First-principles data

We ran r2SCAN+rVV10 on CO adsorbed at the hydroxylated (111) facet of bixbyite-structured Y2O3 bearing 3.1 bridging OH groups per nm² (molecular adsorption, coverage 0.52 nm⁻²) and found that its deformation energy of the surface is 0.02 eV, its deformation energy of the adsorbate is 0.00 eV, its interaction energy of the deformed adsorbate and surface is -0.45 eV, its nonlocal dispersion term of the adsorption energy is -0.12 eV, its zero-point energy change on adsorption is 0.04 eV and its highest harmonic wavenumber of the adsorbate is 2148 cm-1.

When an O atom (bonded to 3 Ga; 3.97 Å from the defect) at an O vacancy (charge 0; the missing O was bonded to 1 Ga and 2 Zn; nearest metals Zn at 1.7 Å, Ga at 1.9 Å, Zn at 2.5 Å, Zn at 3.3 Å and Ga at 3.8 Å) in amorphous InGaZnO4 of low density (5.53 g/cm³) is calculated with r2SCAN meta-GGA (remark: not checked against measurements; a learned potential made the glass; it may ionize in a larger cell; with the core hole its sign may differ), the initial-state O 1s binding-energy shift (relative to its element's mean in the defect-free film) is -0.26 eV and the initial-state O 1s binding-energy shift (relative to the same atom without the defect) is -0.11 eV.

When a Si atom (bonded to 2 O at 1.64 to 1.75 Å and 2 N at 1.68 to 1.69 Å; 1.1 Å into the amorphous SiO2 from the SiO2/HfO2 interface nearest the channel's lower face) in a stack of (001) silicon with HfO2 over a nitrogen-containing SiO2 interlayer is calculated with r2SCAN ΔSCF on HSE06 geometries (remark: atoms' shifts narrowly missed their lab check; one small model of the interface; the frozen core made Si's shifts 12% too large in test molecules; includes this model's interface dipole), the core-level Si 2p binding-energy shift (relative to the mean line inside the Si) is 3.06 eV.

When a single CO2 molecule on a pristine freestanding hexagonal SiO2 bilayer is calculated with r2SCAN+rVV10 (remark: r2SCAN+rVV10 missed its lab check on the few such cases measured), the energy relative to the free gas (at the transition state for passing through) is 0.52 eV, the adsorption energy (in its physisorption well, negative if bound) is -0.199 eV, the energy relative to the free gas (in its well within the opening) is 0.015 eV, the barrier to pass through the sheet from its physisorption well is 0.72 eV and the barrier from its well within the opening to the highest point of its way through is 0.50 eV.

When the reaction [C4H9S]* + HfI4 → I* + [C4H9S]HfI3 at a full inhibitor layer of butanethiol (bound by BuSH → C4H9S* + ½ H2; 6.1 per nm²) on clean Cu(111) surface (A = 1.48 nm² per cell) is calculated with rev-vdW-DF2//r2SCAN+rVV10 (remark: not checked against measurements; a surface atom is drawn up, over an unknown barrier), the reaction energy (from the separated reactants to the adsorbed products) is 1.12 eV and the reaction energy (from the separated reactants to the separated products) is 1.77 eV.

We ran r2SCAN meta-GGA on a F dopant on a N site next to a F dopant on a N site (F_N–F_N) in Ga1 N1 (charge 0, atom: F with 3 Ga at 1.92 to 2.35 Å and 1 F at 2.46 Å, part of the defect) and found that its Bader charge of F (ground state) is -0.82 e.

We ran r2SCAN-D4/SMD//B3LYP-D4 on the aqueous cleavage of the P-O bond of [P(O)(OH)2-OP(O)2(OH)]⁻ by water (3 further explicit waters, in pure water, direct path with no adduct) (remark: this method missed its lab check) and found that its Gibbs energy of the reactant complex relative to the separated reactants (25 °C) is -30.5 kJ/mol, its Gibbs energy of the transition state relative to the separated reactants (P-O forms and P-O breaks, 25 °C) is 84.2 kJ/mol and its Gibbs energy of the product complex relative to the separated reactants (25 °C) is -51.3 kJ/mol.

When a Ga atom (bonded to 5 O; 3.69 Å from the defect) at an O vacancy (charge +2; the missing O was bonded to 1 In, 1 Ga and 2 Zn; nearest metals Zn at 1.9 Å, Ga at 2.0 Å, In at 2.0 Å, Zn at 2.7 Å and Zn at 3.7 Å) in amorphous indium gallium zinc oxide with an atomic ratio of In:Ga:Zn = 2:1:1 is calculated with r2SCAN meta-GGA (remark: not checked against measurements; a learned potential made the glass; includes a lasting rearrangement of the glass; without the cell's charged background, about 0.2 eV higher per unit of positive charge; with the core hole its sign may differ), the initial-state Ga 1s binding-energy shift (relative to its element's mean in the defect-free film) is -0.04 eV and the initial-state Ga 1s binding-energy shift (relative to the same atom without the defect) is 0.35 eV.

We ran r2SCAN meta-GGA on W-doped β-Ga2O3 (C2/m, 2.5% of Ga sites substituted, 9.5×10²⁰ cm⁻³) (neutral dopant in a periodic supercell, site coordinated by 6 O, undoped r2SCAN lattice parameters, without SOC) (remark: not checked against measurements; dopant states pin the Fermi level, so the carrier count is an estimate) and found that its share of the conduction band edge on W is 15 % and its spin splitting of the conduction band edge (minority minus majority) is -0.021 eV.

When the gas-phase ion-pair dissociation e⁻ + In(O)H → InH⁺ + O⁻ + e⁻ is calculated with CCSD(T)//ωB97X-D3(BJ) (remark: not checked against measurements), the thermochemical threshold energy at 0 K is 10.06 eV.

We ran ωB97M-V//ωB97X-D3(BJ) on the gas-phase dissociative ionization e⁻ + Ge(NH2)2 → Ge(NH2)⁺ + NH2 + 2 e⁻ (remark: not checked against measurements) and found that its thermochemical threshold energy at 0 K is 10.36 eV.

When the gas-phase reaction Ti(OtBu)4 → Ti(OH)(OtBu)3 + Me2C=CH2 is calculated with transition-state theory on PBE0-D3(BJ) (remark: not checked against measurements), the log10 of the high-pressure rate constant in s⁻¹ (200 °C) is -11.1, the log10 of the high-pressure rate constant in s⁻¹ (300 °C) is -6.7 and the log10 of the high-pressure rate constant in s⁻¹ (400 °C) is -3.6.

We ran DD-r2SCAN on an O vacancy defect (Vac_O) in rhombohedral perovskite LaAlO3 (ground-state structure at each charge state q) (remark: rough, as the host's stress is far from linear; not checked against measurements) and found that its relaxation volume (charge +2, Fermi level at the valence band top) is 0.1 Å³, its relaxation volume (charge +2, Fermi level at the conduction band bottom) is -2.5 Å³, its slope of the formation energy with tensile biaxial strain in the (001) plane (charge +2, Fermi level at the valence band top) is 15 meV/%, its slope of the formation energy with tensile strain under uniaxial stress along [100] (charge +2, Fermi level at the valence band top, minimum over orientations) is -7 meV/% and its slope of the formation energy with tensile strain under uniaxial stress along [100] (charge +2, Fermi level at the valence band top, maximum over orientations) is 9 meV/%.

When the reaction SiCl3* + H* → SiCl2* + HCl(g) (elimination from an adsorbed fragment; the group's Cl leaves with the other site's H, and its Si atom bonds to that site) at the two atoms of one dimer (Si-SiCl3 and Si-H) on otherwise H-passivated Si(001)-2×1 surface (A = 2.36 nm² per surface cell) is calculated with ωB97M-V//r2SCAN+rVV10 (remark: not checked against measurements), the activation barrier is 3.32 eV and the reverse barrier (from the adsorbed products) is 0.99 eV.

When I2(ads) → 2 I(ads) on Co(0001) is calculated with rev-vdW-DF2 (remark: this method missed its lab check; no saddle, as the path falls straight to the products; a reactant or product has no intact minimum), the energy of the proposed path's top relative to the gas-phase reactant is -1.46 eV.

When the EI fragmentation Zn(GeH3)Cl + e⁻ → [GeH3]⁺ + ZnCl + 2e⁻ (gas phase) is calculated with ωB97M-V//ωB97X-D3(BJ) (remark: not checked against measurements), the thermochemical threshold energy at 0 K is 10.86 eV.